First-principles data

Q: What does r2SCAN+rVV10 give for the reaction Sb(CH3)3(g) → Sb(CH3)2* + CH3* (dissociative adsorption; Sb(CH3)2 goes to the As atom and CH3 to the Al atom) at two bonded surface atoms (bare Al and bare As) on clean AlAs(110) (1.36 nm² cell) (remark: charges from the smooth valence density)?
A: The total Bader charge of the atoms that came from the gas (at the transition state) is -0.18 e and the total Bader charge of the atoms that came from the gas (with the products adsorbed) is -0.52 e.

Task: estimate the r2SCAN+rVV10 result for the etch step PF3(g) → F (on 1 In) + PF2 (on 1 As) (PF3 breaking its P-F bond) on bare InAs(110) slab (1.57 nm² cell) (remark: charges from the smooth valence density).
Answer: total Bader charge of the atoms that came from the gas (with the products adsorbed) -0.70 e

Task: estimate the r2SCAN+rVV10 result for the reaction H2O(g) → OH* + H* (dissociative adsorption; OH goes to the In atom and H to the P atom) at two top atoms that face each other across a trough (bare In and bare P) on InP(110) (clean surface) (1.47 nm² cell) (remark: charges from the smooth valence density).
Answer: total Bader charge of the atoms that came from the gas (at the transition state) -0.51 e and total Bader charge of the atoms that came from the gas (with the products adsorbed) -1.05 e

Q: What does r2SCAN+rVV10 give for the etch step HCl(g) → Cl (on 2 La) + H (on 1 O), with the surface's La-O formed (HCl splitting its H-Cl bond, starting over La and O) on bare hexagonal La2O3(0001) (1.20 nm² cell) (remark: charges from the smooth valence density)?
A: The total Bader charge of the atoms that came from the gas (with the products adsorbed) is -0.15 e.